At the DFT (LDA) level, a neutral O interstitial in Mg5Ta3N8 in R-3m (32-atom cell, from the pure elements) (remark: doubtful: it includes the strain energy of another functional's geometry) shows a defect formation enthalpy ΔHf of 0.22 eV.

According to PBEsol+DMFT, Ir substituting for Rh in CrRh2Se4 in P-1 (1 in 8) has a long-time d-shell moment in the paramagnet (maximum over sites) of 3.781 μB and a largest instantaneous d-electron local moment of 3.945 μB.

According to PET-OMAD-S (machine-learned potential), the (010) face of Cd2HgSeTe2 in Cm, no. 8 (9.0 Å film) has a specific surface energy of 0.23 J/m².

At the DFT-PBEsol level, a (001) film of Fe2Co (about 12 Å thick ({110} on the underlying cubic axes)) shows a lattice parameter along the a axis of 2.787 angstrom, a unit-cell parameter b of 3.970 angstrom, a mean distance to the closest neighbouring atom of 2.395 angstrom and a thickness d from the bottommost to the topmost atom of 9.816 angstrom.

According to hybrid DFT (HSE06), the (001) face of HfVO4 in P21/c, no. 14 (14.6 Å film) has an ionization energy of 5.24 eV.

At the MS-B86bl level, the (001) face of lacunar spinel Ti4GaS8 (14.8 Å film) shows an electronic DOS in a window of about ±0.2 eV centered on the Fermi energy of 0.619 states/eV per atom.

At the optPBE-vdW level, the (110) face of TaPd5Al4 in P4/mmm, no. 123 (8.4 Å film) (remark: doubtful: it includes the strain energy of another functional's geometry) shows a specific surface energy of 1.40 J/m².

Measurements on undoped CuInSe2 (chalcopyrite, I-42d) find a band gap of 1.0 eV (direct). At the hybrid DFT (HSE06) level, Y substituting for In in chalcopyrite CuInSe2 in I-42d (1 in 8) shows a calculated largest spacing between adjacent energy levels near the Fermi level of 0.959 eV and a calculated energy of the lowest unoccupied state relative to the highest occupied state of 0.959 eV.